crystal, space group, functional, result
SbGaAl2N4, P3m1, PET-OMat-S (machine-learned potential), elastic stiffness c11 263.1 GPa; elastic stiffness c12 74.28 GPa; elastic stiffness c13 31.66 GPa; elastic stiffness c33 190.6 GPa; elastic stiffness c44 -49.87 GPa
ordered Li0.5Na1.5O, R-3m, SevenNet-l3i5 (machine-learned potential), elastic stiffness c11 45.90 GPa; elastic stiffness c12 22.27 GPa; elastic stiffness c13 25.44 GPa; elastic stiffness c33 40.32 GPa; elastic stiffness c44 2.17 GPa
KNbS3, R3m, PBE, elastic stiffness c11 82.69 GPa; elastic stiffness c12 35.91 GPa; elastic stiffness c13 26.51 GPa; elastic stiffness c33 64.24 GPa; elastic stiffness c44 2.14 GPa
LaAlPAs, P3m1, MACE-MPA-0 (machine-learned potential), elastic stiffness c11 61.34 GPa; elastic stiffness c12 36.42 GPa; elastic stiffness c13 41.67 GPa; elastic stiffness c33 100.6 GPa; elastic stiffness c44 -0.95 GPa
MgIrAs2, R3m, PET-OMAD-S (machine-learned potential), elastic stiffness c11 95.58 GPa; elastic stiffness c12 108.2 GPa; elastic stiffness c13 56.24 GPa; elastic stiffness c33 80.86 GPa; elastic stiffness c44 -19.65 GPa
cuprite-type silver(I) oxide, -, optB88-vdW, elastic stiffness c11 75.66 GPa; elastic stiffness c12 76.23 GPa; elastic stiffness c44 -1.96 GPa
WO2 (tungsten dioxide), Pa-3, PET-OMAD-S (machine-learned potential), elastic stiffness c11 360.0 GPa; elastic stiffness c12 285.4 GPa; elastic stiffness c44 -19.11 GPa
Al6N5As, P3m1, PET-MAD-S 1.6 (machine-learned potential), elastic stiffness c11 288.9 GPa; elastic stiffness c12 99.24 GPa; elastic stiffness c13 63.63 GPa; elastic stiffness c33 90.01 GPa; elastic stiffness c44 -174.4 GPa